First-principles data

Task: estimate the LAK on r²SCAN geometries result for ZnSe (F-43m) with Br on 6.25% of the Se sites (1.4×10²¹ cm⁻³) (periodic array of neutral dopants, at the undoped r2SCAN lattice, no spin-orbit coupling) (remark: not checked against measurements).
Answer: free-electron count per dopant 1